crystal & symmetry & functional & result \\
\hline
Ca2AgCuP2 & P-6m2 & r2SCAN & mass density 4.409 g/cc; mean NN distance 2.639 Å; length of lattice vector a 4.183 Å; lattice parameter c 7.793 Å; average distance from the Ag site to its 3 nearest neighbors 2.415 Å \\
NbRu5 & Cmmm & r2SCAN & mass density 11.60 g/cc; mean NN distance 2.640 Å; length of lattice vector a 3.826 Å; lattice constant b 11.75 Å; lattice parameter c 3.810 Å; mean nearest-neighbour (NN) distance of ruthenium for a coordination number of 8 2.675 Å \\